* GePtZr [P63mc, #186]: r2SCAN calculated density 10.48 g/cc, energy relative to competing phases 70 meV per atom, E_coh 6.14 eV atom⁻¹
* ordered K1.5Na1.5ScIn2O6 [C2/m, #12]: r2SCAN atomic volume 13.2 Å³/atom
* BIn3Zr5 [P63/mcm, #193]: PBEsol phonon-limited resistivity along the most conductive direction at room temperature 34.35 μΩ-cm, resistivity anisotropy ρ_max/ρ_min 4.91, resistivity due to phonon scattering at 77 K, calculated with Ziman's formula 13.61 μΩ-cm, temperature coefficient of resistivity (TCR) due to electron-phonon scattering at room temperature 0.354 % per K, Drude relaxation time at room temperature 6.7 fs, PBEsol plasma energy 3.16 eV
* CaCuN5Ta2Zn [Cc, #9]: HSE06 magnetic moment per atom 0.00 μ_B/atom
* HfSiTi [P-62m, #189]: r2SCAN magnetic moment per atom 0.00 μ_B/atom
* Tl2SiTe3 [P21/c]: r²SCAN+rVV10 shear modulus of elasticity 7 GPa, Young's modulus 18 GPa
* B2CoFe5 [I-4m2, #119], (114) slab: r2SCAN surface energy 2.63 J/m²
* CdZnGa3As3S2 [Cmc21]: r2SCAN atomic volume 22.6 Å³/atom